First-principles data

Calculations on Re diffusion in bulk hcp Ru with DFT-PBEsol (remark: the same calculation in r2SCAN missed its lab check) yield an activation energy including any defect formation of 5.60 eV.

With DFT-PBEsol, we obtain for Ta self-diffusion along the Σ5 (210)[001] symmetric tilt grain boundary in bcc Ta (remark: the same calculation in r2SCAN missed its lab check) an activation energy including any defect formation (along [001]) of 2.42 eV, an activation energy including any defect formation (along [1-20]) of 1.75 eV and an activation energy in the easiest direction minus the bulk's of -2.09 eV.

Calculations on oxygen diffusion in the Ir lattice with r2SCAN+rVV10 (remark: the same calculation in r2SCAN missed its lab check) yield an activation energy including any defect formation of 2.83 eV.

With RPBE, we obtain for grain-boundary diffusion of Co in the fcc Cu Σ5 (001) twist boundary (remark: the same calculation in r2SCAN missed its lab check) an activation energy including any defect formation (along [310]) of 0.73 eV, an activation energy including any defect formation (along [-130]) of 0.73 eV, an activation energy in the easiest direction minus the bulk's of -1.11 eV and an activation energy in the easiest direction minus the bulk's, plus the segregation energy of -1.05 eV.

With DFT-r2SCAN, we obtain for hafnium diffusion along the Σ5 (310)[001] symmetric tilt grain boundary in fcc rhodium (remark: this method missed its lab check; may depend on the cell's width) an activation energy including any defect formation (along [1-30]) of 2.44 eV, an activation energy in the easiest direction minus the bulk's of -1.28 eV and an activation energy in the easiest direction minus the bulk's, plus the segregation energy of -1.93 eV.

Calculations on nitrogen diffusion in the Mo lattice with RPBE (remark: the same calculation in r2SCAN missed its lab check) yield an activation energy including any defect formation of 0.68 eV.